decomposition of adsorbed CCHCHC to adsorbed CHCHC and adsorbed atomic carbon on the Ru(10-11) surface was studied in harmonic transition-state theory on optB88-vdW//rev-vdW-DF2 (remark: the same calculation in rev-vdW-DF2 missed its lab check on barriers), where its log10 of the forward rate constant in s⁻¹ (200 °C) equals -1.3, its log10 of the forward rate constant in s⁻¹ (300 °C) equals 1.2, its log10 of the forward rate constant in s⁻¹ (400 °C) equals 3.0 and its log10 of the backward rate constant in s⁻¹ (300 °C, per site at unit coverages) equals -0.4. the *Al(N(CH3)2)3 + *RhCl3 → *Al(N(CH3)2)3Cl + *RhCl2 step over the Al–Rh-terminated RhAl (110) facet was studied in harmonic transition-state theory on r2SCAN+rVV10//rev-vdW-DF2 (remark: the same calculation in rev-vdW-DF2 missed its lab check on barriers; only an estimate, as no saddle converged), where its log10 of the forward rate constant in s⁻¹ (200 °C, per site at unit coverages) equals 7.7, its log10 of the forward rate constant in s⁻¹ (300 °C, per site at unit coverages) equals 8.4, its log10 of the forward rate constant in s⁻¹ (400 °C, per site at unit coverages) equals 8.8 and its log10 of the backward rate constant in s⁻¹ (300 °C, per site at unit coverages) equals 4.0. the reaction AlH3F* → AlH3* + F* on Al-terminated Al3Ti(110) was studied in harmonic transition-state theory on r2SCAN+rVV10//rev-vdW-DF2 (remark: the same calculation in rev-vdW-DF2 missed its lab check on barriers), where its log10 of the forward rate constant in s⁻¹ (200 °C) equals 7.7, its log10 of the forward rate constant in s⁻¹ (300 °C) equals 8.6, its log10 of the forward rate constant in s⁻¹ (400 °C) equals 9.2 and its log10 of the backward rate constant in s⁻¹ (300 °C, per site at unit coverages) equals 11.0. Within harmonic transition-state theory on optB88-vdW//rev-vdW-DF2, the reaction SiClF2* → SiF2* + Cl* on Co/Si-terminated CoSi2(110) (remark: the same calculation in rev-vdW-DF2 missed its lab check on barriers; the saddle has no imaginary mode on a rigid slab) is found to have a log10 of the forward rate constant in s⁻¹ (200 °C) of 10.6, a log10 of the forward rate constant in s⁻¹ (300 °C) of 11.0, a log10 of the forward rate constant in s⁻¹ (400 °C) of 11.3 and a log10 of the backward rate constant in s⁻¹ (300 °C, per site at unit coverages) of 11.9. the surface reaction Ti(CH3)2Cl2(a) → Ti(CH3)Cl2(a) + CH3(a) over Al-terminated TiAl(110) (γ phase) was studied in harmonic transition-state theory on RPBE//rev-vdW-DF2 (remark: may include the slab's own magnetism), where its log10 of the forward rate constant in s⁻¹ (200 °C) equals 7.3, its log10 of the forward rate constant in s⁻¹ (300 °C) equals 8.4, its log10 of the forward rate constant in s⁻¹ (400 °C) equals 9.2 and its log10 of the backward rate constant in s⁻¹ (300 °C, per site at unit coverages) equals 7.8. the dissociation of adsorbed CH3CHCHC into adsorbed CH2CHCHC and H on Rh(111) was studied in harmonic transition-state theory on optB88-vdW//rev-vdW-DF2 (remark: the same calculation in rev-vdW-DF2 missed its lab check on barriers), where its log10 of the forward rate constant in s⁻¹ (200 °C) equals 8.0, its log10 of the forward rate constant in s⁻¹ (300 °C) equals 8.8, its log10 of the forward rate constant in s⁻¹ (400 °C) equals 9.4 and its log10 of the backward rate constant in s⁻¹ (300 °C, per site at unit coverages) equals 6.2. Within harmonic transition-state theory on optB88-vdW//rev-vdW-DF2, MoCl4* dissociation to MoCl3* + Cl* on Zn/Mo(110) with 14.3 Zn atoms/nm² (periodic surface cell of 1.12 square nanometres) (remark: the same calculation in rev-vdW-DF2 missed its lab check on clean surfaces' barriers; may be too fast, as any rise to the separated fragments isn't counted) is found to have a log10 of the forward rate constant in s⁻¹ (200 °C) of 6.6, a log10 of the forward rate constant in s⁻¹ (300 °C) of 7.7, a log10 of the forward rate constant in s⁻¹ (400 °C) of 8.5 and a log10 of the reaction probability per collision from the gas (300 °C) of 0.0. Within harmonic transition-state theory on rev-vdW-DF2, Al(C2H5)(ads) → Al(ads) + C2H5(ads) on NiAl(110) with mixed Al/Ni termination (remark: this method missed its lab check on barriers) is found to have a log10 of the forward rate constant in s⁻¹ (200 °C) of -2.5, a log10 of the forward rate constant in s⁻¹ (300 °C) of 0.1, a log10 of the forward rate constant in s⁻¹ (400 °C) of 1.8 and a log10 of the backward rate constant in s⁻¹ (300 °C, per site at unit coverages) of 10.9.